{"formula": "MgZn7Se8", "sg": "F-43m", "case": "As on Mg's site, an ordered alloy", "xc": "HSE06", "distance from the As atom to its nearest neighbour, Se (charge +2) [Å]": 2.48, "displacement of the As atom from the lattice site (charge +2) [Å]": 0.00, "distance from the As atom to its nearest neighbour, Se (charge +1) [Å]": 2.53, "displacement of the As atom from the lattice site (charge +1) [Å]": 0.06, "distance from the As atom to its nearest neighbour, Se (charge 0) [Å]": 2.57, "displacement of the As atom from the lattice site (charge 0) [Å]": 0.76}